Computed values

orthorhombic CrMnB3 (space group Cmcm, orthorhombic) | DFT-r2SCAN | modulus of the manganese nuclear quadrupole coupling e²Qq/h 7.08 MHz | highest pure quadrupole resonance frequency of manganese 2.01 MHz
monoclinic Ca2HfSnO6 (space group P21/c, monoclinic) | DFT-r2SCAN | modulus of the hafnium nuclear quadrupole coupling e²Qq/h 370 MHz | highest pure quadrupole resonance frequency of hafnium 75.6 MHz | electric field gradient V_zz at Sn 1.74 ×10²¹ V/m² | tin electric field gradient (EFG) asymmetry parameter 0.80
rhombohedral MgAg4Al2 (space group R-3m, rhombohedral) | DFT-r2SCAN | modulus of the aluminum nuclear quadrupole coupling e²Qq/h 4.15 MHz | highest pure quadrupole resonance frequency of aluminum 1.25 MHz
MgCo4B4 (space group P42/nmc) | DFT-r2SCAN | modulus of the cobalt nuclear quadrupole coupling e²Qq/h 13.7 MHz | highest pure quadrupole resonance frequency of cobalt 2.88 MHz | electric field gradient V_zz at B -0.63 ×10²¹ V/m² | boron electric field gradient (EFG) asymmetry parameter 0.71 | modulus of the boron nuclear quadrupole coupling e²Qq/h 0.622 MHz | highest pure quadrupole resonance frequency of boron 0.336 MHz
orthorhombic Mg2CuZn (space group Cmcm, orthorhombic) | DFT-r2SCAN | modulus of the copper nuclear quadrupole coupling e²Qq/h 5.81 MHz | highest pure quadrupole resonance frequency of copper 2.93 MHz | electric field gradient V_zz at Zn 5.63 ×10²¹ V/m² | zinc electric field gradient (EFG) asymmetry parameter 0.92 | modulus of the zinc nuclear quadrupole coupling e²Qq/h 16.6 MHz | highest pure quadrupole resonance frequency of zinc 4.45 MHz
orthorhombic Ca2Cu3Ga4 (space group Fmmm, orthorhombic) | DFT-r2SCAN | modulus of the gallium nuclear quadrupole coupling e²Qq/h 24.0 MHz | highest pure quadrupole resonance frequency of gallium 12.0 MHz
monoclinic Rb2Hg2ThI6 (space group C2/m, monoclinic) | r²SCAN+rVV10 | modulus of the thorium nuclear quadrupole coupling e²Qq/h 220 MHz | highest pure quadrupole resonance frequency of thorium 64.2 MHz
Th3As2N2 (space group C2/m) | DFT-r2SCAN | modulus of the nitrogen nuclear quadrupole coupling e²Qq/h 0.346 MHz | highest pure quadrupole resonance frequency of nitrogen 0.326 MHz
monoclinic LaNiCu (space group C2/m, monoclinic) | DFT-r2SCAN | modulus of the nickel nuclear quadrupole coupling e²Qq/h 21.6 MHz | highest pure quadrupole resonance frequency of nickel 11.2 MHz | electric field gradient V_zz at Cu 4.01 ×10²¹ V/m² | copper electric field gradient (EFG) asymmetry parameter 0.03 | modulus of the copper nuclear quadrupole coupling e²Qq/h 21.3 MHz | highest pure quadrupole resonance frequency of copper 10.7 MHz
trigonal MgVTeO6 (space group P-31c, trigonal) | DFT-r2SCAN | modulus of the vanadium nuclear quadrupole coupling e²Qq/h 7.50 MHz | highest pure quadrupole resonance frequency of vanadium 1.60 MHz | electric field gradient V_zz at Te -10.5 ×10²¹ V/m² | tellurium electric field gradient (EFG) asymmetry parameter 0.35 | electric field gradient V_zz at O 10.7 ×10²¹ V/m² | oxygen electric field gradient (EFG) asymmetry parameter 0.82
Ca4CuGa (space group I422) | DFT-r2SCAN | modulus of the copper nuclear quadrupole coupling e²Qq/h 9.25 MHz | highest pure quadrupole resonance frequency of copper 4.62 MHz | electric field gradient V_zz at Ga 5.46 ×10²¹ V/m² | gallium electric field gradient (EFG) asymmetry parameter 0.00 | modulus of the gallium nuclear quadrupole coupling e²Qq/h 22.6 MHz | highest pure quadrupole resonance frequency of gallium 11.3 MHz
orthorhombic Ba2Sr2Y2Cu6O13 (space group Fmm2, orthorhombic) | r²SCAN+U | modulus of the strontium nuclear quadrupole coupling e²Qq/h 38.6 MHz | highest pure quadrupole resonance frequency of strontium 6.07 MHz | electric field gradient V_zz at Y -3.43 ×10²¹ V/m² | yttrium electric field gradient (EFG) asymmetry parameter 0.16
hexagonal BaTcH9 (space group P63/mmc, hexagonal) | DFT-r2SCAN | modulus of the technetium nuclear quadrupole coupling e²Qq/h 4.97 MHz | highest pure quadrupole resonance frequency of technetium 0.828 MHz
LaScPd2Sn2 (space group P-3m1) | DFT-r2SCAN | modulus of the scandium nuclear quadrupole coupling e²Qq/h 9.70 MHz | highest pure quadrupole resonance frequency of scandium 2.08 MHz | electric field gradient V_zz at Pd 5.73 ×10²¹ V/m² | palladium electric field gradient (EFG) asymmetry parameter 0.00 | modulus of the palladium nuclear quadrupole coupling e²Qq/h 91.5 MHz | highest pure quadrupole resonance frequency of palladium 27.5 MHz
CuCd2InSe4 (space group Cm) | r²SCAN+rVV10 | modulus of the indium nuclear quadrupole coupling e²Qq/h 100 MHz | highest pure quadrupole resonance frequency of indium 16.4 MHz
triclinic C5H9ClI5N5O (space group P-1, triclinic) | r²SCAN+rVV10 | modulus of the chlorine nuclear quadrupole coupling e²Qq/h 5.32 MHz | highest pure quadrupole resonance frequency of chlorine 2.71 MHz